{"compound": "FeSc4SeS2", "space_group": "P2/m, no. 10", "method": "r²SCAN", "ΘD (elastic) [K]": 452.6}
{"compound": "Ni2Cu2RhTa", "space_group": "Imm2, no. 44", "method": "HSE", "ΘD (elastic) [K]": 397.7}
{"compound": "Bi2PbO6", "space_group": "P-31m, no. 162", "method": "GGA-PBEsol", "ΘD (elastic) [K]": 273.9}
{"compound": "NbSc2LiO6", "space_group": "P21/c, no. 14", "method": "GGA-PBEsol", "ΘD (elastic) [K]": 556.2}
{"compound": "Al4Au3AgO8", "space_group": "R-3m, no. 166", "method": "GGA-PBEsol", "ΘD (elastic) [K]": 437.3}
{"compound": "GaFePdHf", "space_group": "F-43m, no. 216", "method": "r²SCAN", "remark": "not the ground state", "ΘD (elastic) [K]": 294.8}
{"compound": "Al7InAs7P", "space_group": "Cm, no. 8", "method": "PET-OMat-S (machine-learned potential)", "ΘD (elastic) [K]": 367.4}
{"compound": "K2CaI4", "space_group": "C2/m, no. 12", "method": "r²SCAN", "ΘD (elastic) [K]": 136.6}
{"compound": "HfZr3P4", "space_group": "P3m1", "method": "PET-OMat-S (machine-learned potential)", "ΘD (elastic) [K]": 439.5}
{"compound": "TaLiTe2", "space_group": "P63/mmc, no. 194", "method": "r²SCAN", "ΘD (elastic) [K]": 247.7}
{"compound": "ZnIr2V", "space_group": "P4/mmm, no. 123", "method": "GGA-PBEsol", "ΘD (elastic) [K]": 362.1}
{"compound": "NiPtZr2Ge2", "space_group": "R3m, no. 160", "method": "r²SCAN", "ΘD (elastic) [K]": 364.4}
{"compound": "AlB2-type vanadium diboride", "measured": "Debye temperature = 693 K (calorimetric, low-temperature heat capacity)", "method": "r²SCAN", "ΘD (elastic) [K]": 1164}
{"compound": "TiZnCu2S4", "space_group": "I-4, no. 82", "method": "optB88-vdW", "ΘD (elastic) [K]": 278.8}
{"compound": "CsAlS2", "space_group": "C2/c", "system": "on the lattice of CsAlSe2", "method": "r²SCAN", "ΘD (elastic) [K]": 154.9}
{"compound": "CaSF", "space_group": "C2/m", "method": "AM05", "ΘD (elastic) [K]": 339.1}
{"compound": "La2SrS2F4", "space_group": "I4/mmm, no. 139", "method": "GGA-PBEsol", "ΘD (elastic) [K]": 380.7}
{"compound": "HfS", "space_group": "P63/mmc", "method": "r²SCAN", "ΘD (elastic) [K]": 396.4}
{"compound": "Pb4Mn", "space_group": "Fmmm, no. 69", "method": "MACE-MPA-0 (machine-learned potential)", "remark": "not the ground state", "ΘD (elastic) [K]": 104.9}
{"compound": "LaNiGaSi", "space_group": "Cmcm", "method": "GGA-PBEsol", "ΘD (elastic) [K]": 360.7}
{"compound": "Pt4Zr2HfGe4", "space_group": "Immm, no. 71", "method": "GGA-PBEsol", "ΘD (elastic) [K]": 306.4}
{"compound": "SnHgK2Se4", "space_group": "I-42m, no. 121", "method": "DFT-LDA", "ΘD (elastic) [K]": 187.8}
{"compound": "Ni2CuAu9", "space_group": "Cmmm, no. 65", "method": "GGA-PBEsol", "ΘD (elastic) [K]": 193.2}
{"compound": "AlMn2CrB4", "space_group": "Pmmm, no. 47", "method": "r²SCAN", "ΘD (elastic) [K]": 943.4}
{"compound": "Mn5Au", "space_group": "P-62m", "method": "r²SCAN", "remark": "doubtful", "ΘD (elastic) [K]": 301.4}
{"compound": "ZnLiCsTe2", "space_group": "I-4m2, no. 119", "method": "WC", "ΘD (elastic) [K]": 181.9}
{"compound": "MgGeN2", "space_group": "Cm", "method": "r²SCAN", "ΘD (elastic) [K]": 647.9}
{"compound": "Lu6TeO12", "space_group": "R-3, no. 148", "method": "GGA-PBEsol", "ΘD (elastic) [K]": 405.6}
{"compound": "Pb2InYO7", "space_group": "Imma, no. 74", "method": "GGA-PBEsol", "ΘD (elastic) [K]": 376.6}
{"compound": "Cr10WMn", "space_group": "P-1, no. 2", "method": "GGA-PBEsol", "ΘD (elastic) [K]": 556.6}
{"compound": "AlGa4InSb6", "space_group": "Pmm2, no. 25", "method": "PET-MAD-S 1.6 (machine-learned potential)", "ΘD (elastic) [K]": 237.6}
{"compound": "Cu2MgCa2", "space_group": "Immm, no. 71", "method": "GGA-PBEsol", "ΘD (elastic) [K]": 280.3}